| crystal | symmetry | case | method | remark | result |
|---|---|---|---|---|---|
| CrB4 | Immm | (001) biaxial strain, ε = +0.8% | r2SCAN | - | lowest zone-center optical phonon frequency (negative if imaginary) 362.6 1/cm |
| K2NaI2Br | Immm | - | PET-OMat-S (machine-learned potential) | doubtful: the cell and its end members may not have kept one structure | ΔH_mix relative to K2NaI3 (Immm) and K2NaBr3 (Immm) 5.013 meV per atom |